Simulation summary

Task: estimate the r2SCAN result for interstitial N in diamond cubic Si (Fd-3m) (net spin 1 μB at charge 0 and 0 μB at charge -1, in a metastable form at charge 0) (remark: other motions may carry the capture; such barriers missed their lab check, and real ones can be far lower).
Answer: Marcus-theory energy barrier to electron capture, initial charge 0 0.67 eV

Q: What does transition-state theory on HSE06-D3(BJ)//r2SCAN+rVV10 give for the reaction [C2H2N3]* + Mo(CO)6 → [C2H2N3]Mo(CO)5* + CO at a full inhibitor layer of 1,2,4-triazole (bound by triazole + NH2* → C2H2N3* + NH3; 3.4 per nm²) on amorphous Si3N4 with 4.3×10¹⁴ cm⁻² NH2 and 4.3×10¹⁴ cm⁻² NH (supercell area 1.16 nm², p_gas = 10 Pa) (remark: not checked against measurements; its edge-sharing tetrahedra may be unusually reactive; one patch of a glass that a learned potential made; the slab has a lower form; with estimated vibrations)?
A: The Arrhenius activation energy referenced to the adsorbed state at 250 °C is 1.29 eV, the decadic logarithm of the rate coefficient in s⁻¹ for reaction out of the adsorbed state at 250 °C is 0.6, the log10(k_−1/s⁻¹) for the reverse step at 250 °C is 5.7 and the log10 of the fraction of impinging molecules that react at 250 °C is -10.4.

Q: What does rev-vdW-DF2//r2SCAN+rVV10 give for the reaction C3H7Cl2Si* + H2O → C3H8Cl2OSi + H* at a full inhibitor layer of trichloro(propyl)silane (bound by Si(nPr)Cl3 + H* → SiC3H7Cl2* + HCl; 2.5 per nm²) on amorphous HfO2 with 6.7 OH per nm² (1.19 nm² cell) (remark: r2SCAN+rVV10 missed its lab check on layers' densities and losses; a higher saddle may lie on the way; a lower path may exist; one patch of a glass that a learned potential made; other bonds change too)?
A: The activation barrier from the adsorbed state is 1.48 eV and the transition-state level, with the zero of energy at the separated reactants is 0.84 eV.

Task: estimate the HSE06 result for C on Si's site next to interstitial O in α-quartz SiO2 (P3221) (in its lowest form at each charge) (remark: the supercell may bias an open shell's anisotropy; not checked against measurements).
Answer: sensitivity of the defect formation energy to biaxial tensile strain in the (001) plane, charge state +1, electron chemical potential at the VBM 33 meV/%, minimum ∂E_form/∂ε over orientations, uniaxial tension along [100] with lateral relaxation, charge state +1, Fermi level at E_v -16 meV/% and maximum strain derivative of the defect formation energy over orientations, uniaxial tension along [100], charge state +1, Fermi level at the VBM 69 meV/%

Task: estimate the r2SCAN result for an In atom (bonded to 4 O; 3.59 Å from the defect) at an O vacancy holding one H (charge +1; as H on metal; the missing O was bonded to 2 In and 1 Ga; nearest metals Ga at 1.7 Å, In at 2.1 Å, Zn at 3.3 Å, In at 3.4 Å and In at 3.6 Å) in amorphous InGaZnO4 of low density (4.75 g/cm³) (remark: such values missed their lab check, which had only other elements; a learned potential made the glass; includes a lasting rearrangement of the glass).
Answer: ¹¹⁵In quadrupolar coupling constant C_Q -196 MHz and electric field gradient asymmetry parameter 0.87

Q: What does rev-vdW-DF2 give for the reaction Ru(Me-amd)* + O* → Ru(CH3NC(CH3)NCH2)* + OH* on Ru(10-11) (Me-amd: N,N'-dimethylacetamidinate) (remark: this method missed its lab check)?
A: The reaction barrier referenced to the separately adsorbed reactants is 1.47 eV.

Q: What does rev-vdW-DF2 give for the MoF adsorbate on Mo(110)?
A: The shortest Mo(adsorbate)–Mo(surface) bond length is 2.46 Å and the Mo–F bond length in the adsorbate is 1.89 Å.

Q: What does scalar-relativistic LDA give for a pair of neutral Ne and Ga atoms in vacuum (pair energy minus the sum of the isolated-atom energies, lowest state found) (remark: not checked against measurements)?
A: The V(r = 1 Å) is 47.23 eV, the V(r = 1.1 Å) is 28.49 eV, the V(r = 1.2 Å) is 17.45 eV, the V(r = 1.3 Å) is 10.89 eV, the V(r = 1.4 Å) is 6.929 eV and the V(r = 1.5 Å) is 4.485 eV.

Task: estimate the r2SCAN+rVV10 result for (CH3)3SiCl adsorbed on the clean TiN(100) surface (not dissociated, surface concentration 0.86E14 cm-2) (remark: at best metastable, as a reacted form is lower in r2SCAN+rVV10).
Answer: net Bader charge of the adsorbate -0.05 e and change in work function on adsorption (ΔΦ) -0.61 eV

Q: What does rev-vdW-DF2 give for the reaction Co(EtCp)* + O* → Co(cyclo[C(CHCH3)CHCHCHCH])* + OH* on Co(0001) (remark: this method puts whole depositions too far uphill)?
A: The reaction energy relative to isolated adsorbed species, without coadsorbate interactions is 0.44 eV.

Task: estimate the HSE06 at r2SCAN's lattice result for the complex formed by the La vacancy and N substituting for O in rhombohedral lanthanum aluminium oxide (charge +2, C1 symmetry, local vibrational mode: the 3rd highest of 3 found about its light atoms) (remark: its lab check passed, but had no case like this; the structure may be metastable in r2SCAN; further local modes may be missing).
Answer: harmonic frequency 920 1/cm

Task: estimate the PBEsol on r2SCAN+rVV10 geometries result for La(Hf) substitutional point defect at the 180° domain wall with (110) wall plane in FE orthorhombic Pca2_1 Hf0.5Zr0.5O2 (with the tetragonal pattern reversed and the polar layers in register, cations ordered in planes that alternate along c, charge -1, defect at (0.5, 0.5, 0) of the non-polar parent's cell, one defect per 74 Å² of wall, wall moving with oxygen crossing the cation plane) (remark: not checked against measurements; depends on the cell's width; uncorrected for its images' field, which can attract the wall).
Answer: barrier to the wall stepping through the defect in the more favorable direction 0.154 eV, E_b (wall step through the defect, harder direction) 0.604 eV, overall DW propagation barrier across the defect site (easier direction) 0.576 eV and maximum cumulative energy rise as the domain wall passes the defect, harder direction 0.657 eV

Q: What does HSE06 on r2SCAN geometries give for an O atom (bonded to 2 Ga and 1 Zn at 1.80 to 2.02 Å) in amorphous Ga-Zn oxide (Ga:Zn = 2:1) (defect-free, quenched sample 2) (remark: such values missed their lab check; a learned potential made the glass)?
A: The C_Q(¹⁷O) is -5.05 MHz.

Task: estimate the r2SCAN+rVV10 result for one Zn atom on free-standing graphene with a single C vacancy (where it lands).
Answer: Bader charge of Zn 0.84 e, Zn magnetic moment (Hirshfeld) 0.00 Bohr magnetons, total magnetic moment 0 Bohr magnetons and shortest zinc–carbon distance 1.86 Å

Q: What does rev-vdW-DF2 give for antiparallel bilayer SnS2 sliding from AbC AcB to AbC BaC stacking (out-of-plane pressure of 4 GPa, stacking labeled bottom to top, anions in uppercase) (remark: not checked against measurements; sensitive to the choice of valence shells)?
A: The FK-model line energy of a shear stacking boundary is 1.290 eV/nm, the Frenkel-Kontorova tensile soliton energy is 2.088 eV/nm and the domain wall width w_tensile (FK model) is 3.20 nm.

Task: estimate the r2SCAN on r2SCAN+rVV10 geometries result for the reaction B-C + NH3 → B-NH2 + H-C of one molecule with one B-C bond in a-SiBCN containing 8 at.% H (Si28B24N54C8H10 cell) (at one 1.64 Å bond picked for a low transition state and for a low product, with the attacked B bonded to 1 N and 2 C, and the leaving C to 2 B and 2 Si at angles of 91°, 117° and 121° to the bond) (remark: the same calculation in r2SCAN+rVV10 missed its lab check on reaction energies; the glass is a bond-switching model; this glass's gap and easiest reactions may be those of defects).
Answer: reaction energy relative to the gas-phase molecule and the pristine glass (negative = exothermic) -1.80 eV

Task: estimate the r2SCAN result for a vacancy of O next to a vacancy of Sc in cubic Sc2O3 (Ia-3) (in its lowest form at each charge) (remark: not checked against measurements).
Answer: min eig(P_ij), elastic dipole tensor, q = -3, E_F − E_VBM = 0 (positive for expansion) 7.1 eV, middle eigenvalue of the elastic dipole tensor, charge state -3, E_F at the valence band maximum (positive for lattice expansion) 7.6 eV and largest principal elastic dipole component, q = -3, Fermi level referenced to and set at the VBM (positive sign for lattice dilation) 15.3 eV

Task: estimate the transition-state theory on rev-vdW-DF2//r2SCAN+rVV10 (no better than guessing on published processes) result for the initial uptake of bis(ethylcyclopentadienyl)ruthenium after the inhibitor CF3COOH (100 Pa; a full layer wherever it stays) on uncovered Ru(0001) compared with a SiOCH surrogate, methylated amorphous SiO2 carrying 2.8 Si-bound CH3 and 1.4 OH per nm² (precursor partial pressure 10 Pa) (remark: this method missed its lab check on sticking probabilities; first steps on ideal surfaces, not a film's selectivity; one patch of a glass that a learned potential made; the limits are for a further step that takes 1 s or no time; the slab may have a lower form; this approach missed its lab check on selectivity).
Answer: lower limit of log10 of the uptake-rate ratio Ru(0001)/SiOCH at 150 °C -32.3 and maximum log10 ratio of uptake rates, Ru(0001) over SiOCH, at 150 °C (upper bound) -29.4

Task: estimate the r2SCAN+rVV10 with HSE06 band edges result for Ge substituting for Mo in rhombohedral moly disulfide (chemical potentials referenced to the elemental phases) (remark: not checked against measurements).
Answer: formation energy with the Fermi level at midgap 5.10 eV and energetically most favorable charge state, Fermi level halfway between VBM and CBM -1 e

Task: estimate the DLPNO-CCSD(T)/CBS//B3LYP-D4 plus ωB97M-V/SMD solvation result for the aqueous reaction HF + SiF3(SnH3) → SiF4 + SnH4 (undissociated molecules at 1 mol/L in pure water, no explicit solvent) (remark: checked against only a few measurements; the continuum hydrates HF too weakly).
Answer: reaction free energy at 25 °C -111.3 kJ/mol

Task: estimate the RPBE on r2SCAN geometries result for interstitial B at the extrinsic stacking fault on (111) in copper (Fm-3m) (remark: not checked against measurements).
Answer: segregation energy at the lowest-energy site in the fault (negative = bound) -0.065 eV

Q: What does rev-vdW-DF2 give for atomic Ti adsorbed on Si-terminated TiSi(210) (axes b < c < a)?
A: The shortest Ti–Si bond length between adsorbate and surface is 2.51 Å and the shortest Ti(adsorbate)–Ti(surface) bond length is 2.58 Å.